Crystal & Symmetry & System & Functional & Cell parameter a [Å] & b-axis length [Å] & c lattice constant [Å] & ρ_calc [g cm⁻³] & Mean NN distance [Å] & Shortest bond length from O to its first coordination sphere [Å] \\
\hline
orthorhombic Hf2ZrO6 & Immm, no. 71 & at p = 3 GPa & DFT (r2SCAN) & 3.560 & 5.035 & 10.68 & 9.441 & 2.173 & 2.170 \\